{"compound": "Al1 F8 Hg1 Li2", "space_group": "Cmmm", "method": "r2SCAN", "asymmetry parameter of the electric field gradient at Li": 0.85, "electric field gradient Vzz at Hg [×10²¹ V/m²]": -5.34, "asymmetry parameter of the electric field gradient at Hg": 0.74}
{"compound": "PbS (100) (Fm-3m) grown on AlGaAs2 (100) (P-4m2) [zincblende (110)]", "method": "r2SCAN+rVV10 with HSE06 band edges", "remark": "this method missed its lab check", "conduction band step from the substrate to the film [eV]": -1.78}